Calculated properties

Q: What does DFT (r2SCAN) give for the MoGaO4(110) surface (I4_1md, tetragonal) (6.9 Å film)?
A: The electron affinity χ is 5.0 eV.

Task: estimate the r²SCAN+SOC result for the Sc2RuBi(110) surface (P4/mmm, tetragonal) (9.2 Å film).
Answer: surface energy 1.2 J m⁻²

Task: estimate the HISS result for the BaSrCrO4(010) surface (P2_1/m, monoclinic) (14.4 Å film).
Answer: electron affinity χ 1.8 eV

Task: estimate the PBEsol+D3(BJ) result for CsLaTe2 (R3m, rhombohedral).
Answer: electron band mass 0.62 m_0

Q: What does r²SCAN+SOC give for the Ta3Mo2(110) surface (I4/mmm, tetragonal) (9.1 Å film)?
A: The calculated band gap Eg is 0.0 eV.

Task: estimate the DFT (LDA) result for the SrPdAgSi2(100) surface (I-4m2, tetragonal) (8.7 Å film).
Answer: density of states within about 0.2 eV of the Fermi energy 0.562 states/eV per atom

Q: What does TASK give for Ga5AlN3Sb3 (Cm, monoclinic)?
A: The calculated smallest direct gap is 0.780 eV.

Task: estimate the optB88-vdW result for the Ca3PdZn8(100) surface (C2/m, monoclinic) (13.1 Å film) (remark: doubtful: it includes the strain energy of another functional's geometry).
Answer: surface energy 1.2 J m⁻²

Task: estimate the hybrid DFT (HSE06) result for Re(Pd) (site 2 of 2) in D022 Pd3In (1 in 24).
Answer: density of states within about 0.4 eV of the Fermi energy 0.385 states/eV per atom

Task: estimate the rev-vdW-DF2 result for the (001) surface of Pd5Ag2 (C2/c) (10.7 Å film) (remark: doubtful: it includes the strain energy of another functional's geometry).
Answer: surface energy 1.8 J m⁻²

Q: What does DFT (r2SCAN) give for the BaCa3Pd(100) surface (I4mm, tetragonal) (5.7 Å film)?
A: The surface energy is 0.4 J m⁻².

Task: estimate the r²SCAN+SOC result for Hf substituting for Nb in L12 NbRu3 (Pm-3m) (1 in 8) (remark: doubtful: it includes the strain energy of another functional's geometry).
Answer: substitution energy -0.2 eV